First-principles data

At the LAK on r2SCAN geometries level, an O atom (bonded to 2 In and 2 Zn; 2.95 Å from the defect) at an O vacancy (charge 0; the missing O was bonded to 4 Zn; nearest metals Zn at 1.6 Å, Zn at 1.7 Å, Zn at 1.8 Å, Zn at 2.5 Å and In at 3.0 Å) in amorphous InZnO_x (In/Zn = 1/5) (remark: such values missed their lab check; a learned potential made the glass; it may ionize in a larger cell; the sign means little, as η is near 1) shows a nuclear quadrupole coupling constant C_Q of ¹⁷O of 2.49 MHz.
According to LAK on r2SCAN geometries, an In atom (neighbours O at 2.06, 2.10, 2.16 and 2.21 Å; H at 1.80 Å; nearest metal Ga at 3.14 Å; 1.8 Å from the defect) at an O vacancy holding two H (charge 0; as two H on metals; the missing O was bonded to 3 In and 1 Ga; nearest metals In at 1.9 Å, In at 2.1 Å, Ga at 2.4 Å, In at 2.5 Å and In at 3.9 Å) in amorphous InGaO_x (In/Ga = 1/1) (remark: such values missed their lab check, which had only other elements; a learned potential made the glass) has a ¹¹⁵In NQCC (C_Q) of -178 MHz and a quadrupolar asymmetry parameter ηQ of 0.57.
At the HSE06-D3(BJ)//r2SCAN+rVV10 level, the ligand transfer F* + HCOOH → HCOO* + HF, which hands HCOO to a top Hf atom (originally bonded to 6 F) on amorphous HfF4 model (1.39 nm² cell) (remark: r2SCAN+rVV10 missed its lab check on barriers; a lower path may exist; one site of one small amorphous model) shows an activation barrier relative to the adsorbed state of 1.92 eV, a ΔETS (relative to the separated reactants) of 0.42 eV and an activation energy of the reverse reaction, measured from the adsorbed products of 0.94 eV.
According to GGA-PBEsol, the band of the bend of OH bonded to two Al (the higher in wavenumber of 2 such; 2 modes per cell) at the reacting site after the step O-H* + HfBr4 → O-HfBr3* + HBr on surface-hydroxylated α-Al2O3(0001) with bridge-bonded OH at an areal density of 15.3 nm⁻² (1.4 nm² cell) (remark: not checked against measurements; the product may have lower forms) has an IIR per cell (E ⊥ surface) of 40 km/mol.
According to r²SCAN, a Zn atom (bonded to 5 O; to 4 O without the defect; 3.48 Å from the defect) at interstitial H (charge -1; as a hydroxyl; nearest metals Zn at 2.3 Å, Zn at 2.7 Å, Zn at 2.7 Å, Ga at 2.8 Å and In at 2.8 Å) in a-InGaZnO (In:Ga:Zn = 1:1:4) (remark: such values missed their lab check; a learned potential made the glass; metals trap two of the electrons, and in HSE06 such forms are almost never as stable as charge +1; includes a lasting rearrangement of the glass) has a ⁶⁷Zn quadrupolar coupling constant C_Q of -11.9 MHz and a quadrupolar asymmetry parameter ηQ of 0.84.
At the r²SCAN level, a Cl_C-Vac_Si pair in 4H-SiC (space group P63mc) (on the hexagonal site of C and the quasi-cubic site of Si, net spin 2 μB at charge +1 and 1 μB at charge 0) (remark: the spin is unsure; such values missed their lab check) shows a photoluminescence linewidth at 0 K for recombination of a conduction-band electron with the defect in charge state +1 of 0.31 eV and an emission linewidth at 0 K for hole capture by the 0 charge state of 0.34 eV.
At the r2SCAN+rVV10 level, the band of the Si-Cl stretch of Cl bonded to Si (mixed with the symmetric Mo-Si stretch of Si bonded to Cl and three Mo; one mode per cell) at the reacting site before the step SiH2Cl* → SiH2* + Cl* (earlier: SiH2Cl2 dissociates at its bond to Cl) on bare molybdenum (110) substrate (1.1 nm² cell) (remark: not checked against measurements) shows an IIR per cell (E ⊥ surface) of 70 km/mol.
At the HSE06 (partly with r2SCAN force constants) + T-matrix level, the point defect Se_N in β-Si3N4 (2c (on the threefold axis) N site, charge +1) (remark: not checked against measurements; the defect's scattering is probably a little low; a charged defect's resonance can depend on the cell's size; this method makes the pure crystal's conductivity far too high) shows a lowest phonon scattering resonance frequency (sharp or broad) from phase-shift analysis of 3.6 THz.
According to HSE, nitrogen on the oxygen site near the interface of SiO2 on polar-face GaN (5.8 Å into the amorphous SiO2 from interface 1, the Ga face, (0001), of GaN against SiO2, at a site bonded to 2 Si) (remark: one site in one model; this method missed its lab check) has an isotropic HFCC (14N) of the atom with the largest spin population, charge state 0 of 27.0 MHz.
At the r²SCAN level, vacancy-assisted Li migration in hexagonal tantalum nitride (TaN) (space group P-6m2) (on Ta's site, paired with a vacancy of Ta) (remark: a structure wasn't relaxed in its final electronic state) shows a net Bader charge of the Li atom in the transition state of 0.88 e, a μ(Li) at the transition state of 0.02 Bohr magnetons, a transition-state relaxation volume of -4.0 Å^3, a d_min(Li-N) at the TS of 2.26 Å and a d_min(Li-Ta) at the TS of 2.83 Å.
At the ωB97M-V/C-PCM//B3LYP-D4 level, the cleavage of the Si-O bond of Si(SiH3)3-OH, a cluster model of silicon, by H₂O in aqueous solution (3 further explicit waters, in pure water, associative path) (remark: this method missed its lab check) shows a Gibbs free energy of association of the separated reactants into the reactant complex at 25 °C of 14.2 kJ/mol, a G(TS1) − G(separated reactants) for Si–O bond formation with H transfer at 25 °C of 107.9 kJ/mol, a free energy of the adduct intermediate relative to the isolated reactants at 25 °C of 105.2 kJ/mol, a free energy at 25 °C of the transition state TS2 for Si–O cleavage with 2-fold H transfer relative to the reactants at infinite separation of 104.6 kJ/mol and a Gibbs free energy of the product complex relative to the separated reactants at 25 °C of 15.3 kJ/mol.
At the transition-state theory on r2SCAN+rVV10 level, the reaction Si-H* + Al(OiPr)3 → Si-Al(OiPr)2* + iPrOH (ligand exchange on a hydrogen-ended surface) on dimerized silicon (100)-(2×1) with one Si–H bond per dimer atom (1.18 nm² cell) (remark: not checked against measurements; crowded by its periodic images; the products lie above the transition state) shows a log10(k/s⁻¹) from the adsorbed state at 100 °C of 2.2, a log10(k/s⁻¹) from the adsorbed state at 200 °C of 4.5, a log10(k/s⁻¹) from the adsorbed state at 300 °C of 6.0 and a log10(k/s⁻¹) from the adsorbed state at 400 °C of 7.0.
At the HSE06 on r2SCAN geometries level, a Ga atom (bonded to 4 O at 1.82 to 1.90 Å) in amorphous In-Ga-Zn oxide (In:Ga:Zn = 3:2:1) (defect-free, quenched sample 8) (remark: such values missed their lab check; a learned potential made the glass) shows a nuclear quadrupole coupling constant C_Q of ⁷¹Ga of 22.1 MHz.
According to PBEsol on HSE06 geometries, Hf on Zr's site next to interstitial O in monoclinic ZrO2 (space group P21/c) (charge -1, spin 1/2, about C1 symmetry, nucleus: Zr with 8 O at 2.06 to 2.37 Å, 2.35 Å from the atom with the most spin) (remark: this charge is never the stable one) has a quadrupole interaction constant eQV_zz/h for zirconium-91 of -31.8 MHz and a Voronoi spin population of the atom of -0.004 electrons.
According to HSE, V_O near the SiO2/relaxed Si0.5Ge0.5(001) interface (3.1 Å into the amorphous SiO2 from interface 1, at a site bonded to 2 Si) (remark: one site in one model; shallow levels aren't counted) has a defect charge q stable over the whole Si0.5Ge0.5 bandgap of 0.00 e.
At the GGA-PBEsol level, N at a vacancy of Ru near Ru on Al's site in tetragonal intermetallic Ru2Al3 (space group I4/mmm) (replacing one 2a Al atom) (remark: not checked against measurements) shows a formation energy relative to that of off-center N on Al's site, at the 2a Al site of -0.16 eV.